hexagonal-diamond Ge, (0001)-oriented surface, 16.5 Å film, hydrogen-capped by PET-OMAD-S (machine-learned potential) -> surface energy relative to the bulk and H2 molecules 0.270 J/m²
3C-SiC (F-43m), (110)-oriented surface, 6.2 Å film, hydrogen-capped by DFT (PBEsol) -> surface energy relative to the bulk and H2 molecules -0.059 J/m²
SiGe (P-6m2), (11-20) surface, 7.8 Å film, hydrogen-capped by r2SCAN meta-GGA -> surface energy relative to the bulk and H2 molecules 0.240 J/m²
Si, (001)-oriented surface, 10.9 Å film, hydrogen-capped by WC (remark: doubtful: it includes the strain energy of another functional's geometry) -> surface energy relative to the bulk and H2 molecules 0.478 J/m²